First-principles data

Sn$_{3}$HfO$_{8}$ in C2/m, #12 by PBE → ⟨d$_{NN}$⟩ (Sn site, 6-fold coordination) 2.095 Å
ordered SnSe$_{0.5}$Te$_{0.5}$ in Cm, #8 by r2SCAN → ⟨d$_{NN}$⟩ (Sn site, 6-fold coordination) 3.141 Å